Calculated properties

Within PET-MAD-S 1.6 (machine-learned potential), cubic mercury selenide HgSe₂ [Pa3̄] is found to have a volume of 26 Å³/atom.